{"compound": "Ta45Al30N25 in the amorphous state", "system": "static configuration from a melt quench", "method": "PBEsol + Kubo-Greenwood", "remark": "the same calculation in r2SCAN missed its lab check on glasses; a learned potential made the glass", "residual resistivity [μΩ cm]": 218}
{"compound": "Cu", "space_group": "Fm-3m", "system": "randomly placed W atoms on Cu sites, 5.8 per 100 lattice sites, atoms at rest, averaged over directions", "method": "PBEsol + Kubo-Greenwood", "residual resistivity [μΩ cm]": 92.0, "residual resistivity per defect concentration [μΩ cm per % of sites]": 16}
{"compound": "Ir36Ta54N10 in the amorphous state", "system": "static configuration from a melt quench", "method": "PBEsol + Kubo-Greenwood", "remark": "the same calculation in r2SCAN missed its lab check on glasses; not fully relaxed; a learned potential made the glass", "residual resistivity [μΩ cm]": 179}
{"compound": "Ru", "space_group": "P63/mmc", "system": "Co randomly substituted for Ru, 12.0 for every 100 sites of the host lattice, starting from ferromagnetic order, stationary atoms, mean over transport directions, conductivities of both spins summed", "method": "PBEsol + Kubo-Greenwood", "remark": "spin mixing could raise it; functionals differ widely on it", "residual resistivity [μΩ cm]": 10.5, "residual resistivity per defect concentration [μΩ cm per % of sites]": 0.88}
{"compound": "Ti5Si3", "space_group": "P63/mcm", "system": "vacancies created by randomly removing Ti atoms, Mott two-current model, 6.2 in every 100 lattice sites, equivalent to 10% of Ti sites, spins initialized ferromagnetically, lattice vibrations neglected, direction-averaged", "method": "r²SCAN + Kubo-Greenwood on PBEsol geometries", "remark": "spin mixing could raise it; the host has few or slow carriers, so it may be off severalfold; some moments ended antiparallel, which may not be the lowest order; this functional tends to overestimate metals' moments; relaxed without spin", "residual resistivity [μΩ cm]": 261, "residual resistivity per defect concentration [μΩ cm per % of sites]": 42}
{"compound": "V3Si in the amorphous state", "system": "quenched from the melt, spins initialised parallel, no thermal vibrations, 1/ρ = 1/ρ↑ + 1/ρ↓", "method": "r²SCAN + Kubo-Greenwood on PBEsol geometries", "remark": "the same calculation in PBEsol missed its lab check on glasses; spin mixing could raise it; this functional tends to overestimate metals' moments; a learned potential made the glass", "residual resistivity [μΩ cm]": 167}
{"compound": "Mo3Si", "space_group": "Pm-3n", "system": "randomly placed interstitial O atoms, 12.0 per 100 lattice sites, atoms at rest, averaged over directions", "method": "LDA + Kubo-Greenwood on PBEsol geometries", "remark": "not checked against measurements; the interstitials may not be on their most stable site; another site could change it twofold or more", "residual resistivity [μΩ cm]": 108, "residual resistivity per defect concentration [μΩ cm per % of sites]": 9.0}
{"compound": "CuAl2", "space_group": "I4/mcm", "system": "randomly placed Ar atoms on Al sites, 2.9 per 100 lattice sites, or 4% of the Al sites, atoms at rest, averaged over directions", "method": "r²SCAN + Kubo-Greenwood on PBEsol geometries", "remark": "many defects may have changed form on relaxing", "residual resistivity [μΩ cm]": 29.9, "residual resistivity per defect concentration [μΩ cm per % of sites]": 10}
{"compound": "AlRh", "space_group": "Pm-3m", "system": "Ni randomly substituted for Rh, 24% of Rh sites, equivalent to 11.8 per 100 total lattice sites, no thermal vibrations, isotropic average", "method": "r²SCAN + Kubo-Greenwood on PBEsol geometries", "residual resistivity [μΩ cm]": 37.2, "residual resistivity per defect concentration [μΩ cm per % of sites]": 3.2}
{"compound": "Ir", "space_group": "Fm-3m", "system": "S randomly substituted for Ir, mean over directions with stationary atoms, 2.9 defects for every 100 sites of the host lattice", "method": "PBEsol + Kubo-Greenwood", "remark": "not fully relaxed", "residual resistivity [μΩ cm]": 14.4, "residual resistivity per defect concentration [μΩ cm per % of sites]": 5.0}
{"compound": "Ta", "space_group": "Im-3m", "system": "Ir randomly substituted for Ta, mean over directions with stationary atoms, 3.0 defects for every 100 sites of the host lattice", "method": "r²SCAN + Kubo-Greenwood on PBEsol geometries", "residual resistivity [μΩ cm]": 6.3, "residual resistivity per defect concentration [μΩ cm per % of sites]": 2.1}
{"compound": "NiSi", "space_group": "Pnma", "system": "Cl randomly substituted for Si, 12% of Si sites, equivalent to 6.2 per 100 total lattice sites, no thermal vibrations, isotropic average", "method": "r²SCAN + Kubo-Greenwood on PBEsol geometries", "residual resistivity [μΩ cm]": 146, "residual resistivity per defect concentration [μΩ cm per % of sites]": 23}